Compound  Functional  Remark  Result
tetragonal Sm$_2$O$_2$Te (101)/cubic AlP (110) junction  r²SCAN+rVV10  -  work of separation 0.835 J/m2; minimum distance across the interface d$_{min}$ 1.78 Å; interfacial dipole energy -2.38 eV
F-43m InP(110) on P63/mmc InGaO3(11-20)  r²SCAN+rVV10  -  work of separation 1.12 J/m2; minimum distance across the interface d$_{min}$ 2.10 Å; interfacial dipole energy 0.927 eV
delafossite PtCoO$_2$ (0001)/rhombohedral GeSb$_2$Te$_4$ (0001) junction  r²SCAN+rVV10  this method failed a lab check: work of separation  work of separation 2.65 J/m2
fcc Cu (100)/pyrochlore Ca$_2$Nb$_2$O$_7$ (110) junction  r²SCAN+rVV10  this method failed a lab check: work of separation  work of separation 0.642 J/m2
hexagonal Nb$_3$Te$_4$ (10-10)/cubic TaN (100) junction  r²SCAN+rVV10  -  work of separation 1.65 J/m2; minimum distance across the interface d$_{min}$ 2.08 Å; ΔΦ (Nb$_3$Te$_4$ relative to TaN) 0.562 eV
tetragonal Sn (110)/orthorhombic Nb$_5$B$_6$ (010) junction  r²SCAN+rVV10  -  work of separation 3.29 J/m2; minimum distance across the interface d$_{min}$ 2.82 Å; ΔΦ (Sn relative to Nb$_5$B$_6$) 0.450 eV
cubic TiN (100)/chalcopyrite CuAlTe$_2$ (001) junction  r²SCAN+rVV10  this method failed a lab check: work of separation  work of separation 0.481 J/m2
Cmcm TaB(001) on R-3m RbHoSe2(10-14)  r²SCAN+rVV10  this method failed a lab check: work of separation  work of separation 1.05 J/m2
P-62m TaN(10-11) on P-1 HfZrO4(001) [baddeleyite (001)]  r²SCAN+rVV10  this method failed a lab check: work of separation  work of separation 2.37 J/m2
hexagonal HfB$_2$ (0001)/rhombohedral GeSb$_2$Te$_4$ (0001) junction  r²SCAN+rVV10  this method failed a lab check: work of separation  work of separation 2.61 J/m2
P63/mmc Nb2AlC(0001) on Fm-3m TaN(100), fit 2  r²SCAN+rVV10  -  work of separation 3.73 J/m2; minimum distance across the interface d$_{min}$ 2.11 Å; ΔΦ (Nb$_2$AlC relative to TaN) 1.68 eV
fcc Cu (100)/orthorhombic Sr$_2$Ge (001) junction  r²SCAN+rVV10  this method failed a lab check: work of separation  work of separation 1.58 J/m2